First-principles data

[r²SCAN+rVV10] C3 Nb4 Ta1 V1 (No. 156), silicon incorporated on the carbon sublattice (Si_C) (next to 3 Nb and 3 V), 1-in-12 replacement: density of states within about 0.4 eV of the Fermi level = 0.466 states/eV per atom
[DFT-PBEsol] Ge4 Nb1 Ni2 Zr1 (No. 99): density of states within about 0.4 eV of the Fermi level = 0.612 states/eV per atom, spin polarisation near the Fermi level = -4.24 %, largest spin moment on one atom = 0.204 μB